copper germanide (Cu₅Ge) (#155) | PET-OMat-S (machine-learned potential) | energy of formation -0.01 eV per atom
Ca-La-Pd compound CaLaPd (#63) | hybrid DFT (HSE06) | density of states within about 0.2 eV of the Fermi level 0.684 states/eV per atom
B3GaN4 (P3m1) | DFT (r2SCAN) | hole mass (harmonic mean over directions) 0.895 m_e
Ge3SeTe2 (P3m1), +2.4% biaxial strain in the (0001) plane, other dimensions held | DFT-PBEsol (remark: without LO-TO splitting) | top optical phonon 173 cm⁻¹